HSE predicts that a (001)-oriented surface of InCrO3 (indium chromium oxide) (Pnma) (10.3-Å-thick slab) (remark: not the ground state) has a net moment of 0.60 μB/atom.